MgZn7O8 (Cm), neutral Zn vacancy (site 1 of 5), 32-atom cell / BLYP / net spin moment of the cell 1.918 μB / largest spin moment on one atom 0.400 μB
ScTeI (P3m1), neutral Te-on-I antisite, 27-atom cell / r²SCAN+rVV10 (remark: doubtful) / net spin moment of the cell 0.103 μB / largest spin moment on one atom 0.016 μB
Ba$_{2}$O$_{5}$Sc$_{2}$ (P4/mmm), titanium atom occupying a scandium lattice site, substituted fraction x = 1/8 / DFT (PBEsol) (remark: doubtful) / net spin moment of the cell 0.185 μB / largest spin moment on one atom 0.009 μB
CrPd$_{14}$Te (P4/mmm), neutral palladium-site vacancy (site 1 of 5), 32-atom simulation cell / OFR2 (remark: doubtful) / net spin moment of the cell 5.366 μB
ordered ZnCl$_{1.5}$Br$_{0.5}$ (Pmm2), selenium atom occupying a chlorine lattice site (site 3 of 3), substituted fraction x = 1/12 / HLE17 / net spin moment of the cell 1.008 μB / largest spin moment on one atom 0.603 μB
H$_{6}$Li$_{4}$Ru (R-3c), neutral lithium-site vacancy (8-fold site), 44-atom simulation cell / r²SCAN+rVV10 / net spin moment of the cell 1 μB / largest spin moment on one atom 0.264 μB
orthorhombic MgSiN2 (Pna21), Na substituting for Mg, 1 in 8 / TPSS / net spin moment of the cell 0.999 μB / largest spin moment on one atom 0.234 μB
MgNa$_{2}$Se$_{4}$Zr (P2/m), neutral selenium-site vacancy (next to 2 Mg, 3 Na and 1 Zr), 32-atom simulation cell / BEEF-vdW / net spin moment of the cell 0.001 μB / largest spin moment on one atom 0.000 μB
Ge$_{3}$N$_{4}$ (I4$_{1}$/amd), niobium atom occupying a germanium lattice site (4-fold site), substituted fraction x = 1/12 / TPSS (remark: doubtful: the moment doesn't fit the electron count, so bands are partly filled on this k-mesh) / net spin moment of the cell 0.750 μB / largest spin moment on one atom 0.526 μB
Cu3Au-type CrPt$_{3}$, indium atom occupying a chromium lattice site, substituted fraction x = 1/8 / HSE06 hybrid DFT (remark: doubtful) / net spin moment of the cell 22.6 μB
IrLiSiTi (F-43m), magnesium atom occupying a lithium lattice site, substituted fraction x = 1/16 / r2SCAN meta-GGA (remark: doubtful: the moment doesn't fit the electron count, so bands are partly filled on this k-mesh) / net spin moment of the cell 0.778 μB / largest spin moment on one atom 0.057 μB
BaSi4O9 (P-6c2), Bi substituting for Si (6-fold site), 1 in 8 / r2SCAN meta-GGA / net spin moment of the cell 0.997 μB / largest spin moment on one atom 0.217 μB / median energy of the optical transitions 11.33 eV